Simulation summary

When the reaction Si-Si + HF → Si-F + H-Si of one molecule with one Si-Si bond in Si-rich a-SiN:H with 13 at.% H (Si52N56H16 model) (lowest located in a site search for this bond type) is calculated with r2SCAN on r2SCAN+rVV10 geometries (remark: the same calculation in r2SCAN+rVV10 missed its lab check on reaction energies; the glass is a bond-switching model), the net reaction energy E_rxn (reference: molecule in vacuum and empty glass matrix, negative values favorable) is -1.63 eV. When the loss of H⁺ from [WO2(C2H3O2)(OH)2(H2O)]⁻ to give [WO2(C2H3O2)(OH)3]²⁻ in aqueous solution (ligand, in any protonation state: acetate) is calculated with DLPNO-CCSD(T)/CBS//B3LYP-D4 plus ωB97M-V/SMD solvation with no outer waters and a literature proton hydration energy (remark: the same calculation in ωB97M-V/SMD missed its lab check; the method's mean absolute error on like measurements is 4.4 log units), the pKa (25 °C) is 12.9. When the aqueous cleavage of the In-O bond of In(OH)2(H2O)-OIn(OH)2(H2O) (a cluster model of In2O3) by NH2OH (by its O) (3 further explicit waters, etchant at 1 mol/L, a path on which the metal first binds the new group) is calculated with ωB97M-V/C-PCM//B3LYP-D4 (remark: this method missed its lab check; the metal has fewer neighbors than in many solids, so may react far more easily than its film; the metal may hold too few waters; ωB97M-V's barriers on metals are below measured ones; forms with a further bridge, which can be much lower, were left out), the ΔG‡(25 °C, largest rise from reactants or any earlier minimum, incl. off-path) is 70.6 kJ/mol and the log10 of the Eyring rate constant per bond (s⁻¹) at 25 °C and 1 M etchant is 0.4. We ran harmonic transition-state theory on r2SCAN+rVV10//rev-vdW-DF2 on the reaction SiFN(CH3)2(a) → SiN(CH3)2(a) + F(a) on RhSi(011) in the MnP structure with Si termination (axes b < a < c) (remark: the same calculation in rev-vdW-DF2 missed its lab check on barriers) and found that its log₁₀ of the forward rate constant kf (s⁻¹) at 200 °C is 3.7, its log₁₀ of the forward rate constant kf (s⁻¹) at 300 °C is 5.5, its log₁₀ of the forward rate constant kf (s⁻¹) at 400 °C is 6.8 and its log10 of the reverse rate constant in s⁻¹ at 300 °C, per site at unit coverages is 9.4. When the (111) fcc Rh / (010) C2/m CuAl heterojunction (stacking from bottom to top, 11:1 coincidence cell, strain ≤ 2.4%, close-packed rows rotated by 5° from one crystal to the next) is calculated with PBEsol + Landauer transport (remark: the same calculation in r2SCAN missed its lab check on sharp joins of pure metals; an idealized interface; a lower structure may exist), the RA is 1.14 fΩ m², the average reflection probability R for electrons incident from the lower Rh side is 79.1 %, the average reflection probability of electrons arriving from the overlying CuAl is 27.0 % and the ballistic Landauer conductance per unit area is 0.4645 ×10¹⁵ S/m². When the gas-phase dissociation GaCl3(OMe2) → GaCl2(OMe2) + Cl is calculated with PBE0-D3(BJ)//ωB97X-D3(BJ) (remark: not checked against measurements), the BDE(0 K) is 4.36 eV. We ran r2SCAN+rVV10 on a free-standing Hf0.5Zr0.5O2 slab (parent phase: polar orthorhombic Pca21, orientation: (111), cation layers: 5) (polar axis c, Hf and Zr in alternate planes, with 1 × (O²⁻ added on the positive face and O²⁻ taken off on the negative face) per 45 Å² cell) (remark: not checked against measurements) and found that its energy of the parent bulk crystal relative to the bulk monoclinic (P21/c) phase is 38.7 meV per cation. We ran transition-state theory on optB88-vdW//r2SCAN+rVV10 (no better than guessing on published processes) on the initial uptake of MoO2Br2 after the inhibitor acetylacetone (enol) (100 Pa; a layer with a one-molecule gap in each cell wherever it stays) on bare Mo(110) versus amorphous Si3N4 with 4.3 NH2 and 4.3 NH per nm² (precursor partial pressure 10 Pa) (remark: r2SCAN+rVV10 missed its lab check on sticking probabilities; first steps on ideal surfaces, not a film's selectivity; one patch of a glass that a learned potential made; the slab has a lower form; this approach missed its lab check on selectivity; uptake on Mo(110) may be too high) and found that its log10 uptake rate on Mo(110) minus log10 uptake rate on Si3N4 at 250 °C is 6.3, its log10 uptake rate on Mo(110) minus log10 uptake rate on Si3N4 at 400 °C is 5.6 and its log10 uptake rate on Mo(110) minus log10 uptake rate on Si3N4 at 550 °C is 5.2. When a pair made of an O vacancy and a Si vacancy in α-quartz SiO2 [P3_221, trigonal] (total magnetic moment 0 μB for q = 0 and 1 μB for q = -1, metastable configuration at q = -1) is calculated with hybrid DFT (HSE06) (remark: a lower electronic state was found; the carrier changes its orbital on the way; one vibration describes it poorly; such barriers missed their lab check, and real ones can be far lower), the activation barrier for capture of an electron at charge 0, Marcus model is 0.01 eV, the classical hole trapping barrier from configuration-coordinate potential energy curves, defect charge -1 before capture is 0.17 eV and the hole capture barrier from Marcus theory (initial charge state -1) is 0.00 eV. We ran DFT (LDA) on polar orthorhombic Hf0.5Zr0.5O2 (space group 29) with cation-site Sr at 3.12% and compensating O vacancies on 1.56% of the O sublattice ((111) thin film under -2% biaxial strain, one quasirandom Zr16Hf15SrO63 supercell) (remark: not checked against measurements) and found that its mean static k value at fixed strain is 22.3, its clamped out-of-plane dielectric constant of the film (static) is 23.6, its tr(ε∞)/3 is 5.29, its static dielectric constant along the long a axis at fixed strain is 19.3, its b-axis static k value at fixed strain is 23.2 and its static dielectric constant along the polar c axis at fixed strain is 24.5. We ran ωB97M-V/SMD//B3LYP-D4 on the aqueous cleavage of the Si-C bond of Si(OH)3-CH=CH2 (a cluster model of a low-k film, as made or after a plasma) by HF (3 further explicit waters, etchant at 1 mol/L, associative path) (remark: this method missed its lab check; the change with temperature is unreliable) and found that its Gibbs energy of activation at 80 °C taken as the largest increase from the reactants or any preceding minimum is 146.7 kJ/mol and its log10 of the Eyring rate constant per bond (s⁻¹) at 80 °C and 1 M etchant is -8.8. When an In atom (neighbours O at 2.09, 2.13, 2.20, 2.30 and 2.48 Å; H at 1.84 Å; nearest metal In at 3.18 Å; 1.84 Å from the defect) at an O vacancy holding one H (charge +1; as H on metal; the missing O was bonded to 4 In; nearest metals In at 2.1 Å, In at 2.2 Å, In at 2.6 Å, In at 3.0 Å and In at 3.5 Å) in amorphous indium-zinc oxide (2:1 In:Zn) is calculated with HSE06 ΔSCF on r2SCAN geometries (remark: not checked against measurements; a learned potential made the glass; without the cell's charged background, about 0.2 eV higher per unit of positive charge), the In 3d binding energy relative to the average for indium in the defect-free film is 0.03 eV.